Computed values

According to HSE, a Hf–Ca defect pair (Hf_Al–Ca_Al) in sapphire (Al₂O₃) (global-minimum configuration found for each charge state) (remark: not checked against measurements) has a relaxation volume in charge state 0 of 22.2 Å^3, a rate of change of formation energy with (001) in-plane biaxial tensile strain at charge 0 of -671 meV/% and a dE_f/dε (uniaxial stress ∥ [100], tensile ε > 0, q = 0) of -235 meV/%.